Q: What does DFT-PBE give for the (11-20) surface of Cs4PBr (R-3m) (12.5 Å film)?
A: The ionization energy is 1.92 eV.

Task: estimate the DFT-PBEsol result for a sheet of MgBr2.
Answer: ionization energy 7.34 eV

Task: estimate the r²SCAN+D3(BJ) result for a free-standing 2D crystal of Janus SnSSe (2 layers thick) (remark: doubtful).
Answer: ionization energy 6.68 eV

Q: What does r²SCAN+rVV10 give for a free-standing 2D crystal of As1 F1 Pt1 (P3m1) (1-layer) (remark: doubtful)?
A: The ionization energy is 6.35 eV.